Relaxed structures from a DFT study of a free-standing 0.23 nm thick (0001) film of Ti (P63/mmc); 1 atomic layer

They can include metastable forms, forms that only their symmetry keeps from distorting, and reference structures, such as a clean host or a free molecule. Many lattices were held, and may come from another functional.

A film (1 Ti atom), relaxed in PBEsol:
1
Lattice="2.9357 0 0 1.4679 2.5424 0 0 0 15" pbc="T T F"
Ti 1.468 0.847 7.5

A film (1 Ti atom), relaxed in r2SCAN:
1
Lattice="2.9357 0 0 1.4679 2.5424 0 0 0 15" pbc="T T F"
Ti 1.468 0.847 7.5

A film (1 Ti atom, net moment 2.4 μB), relaxed in r2SCAN:
1
Lattice="2.9357 0 0 1.4679 2.5424 0 0 0 15" pbc="T T F"
Ti 1.468 0.847 7.5
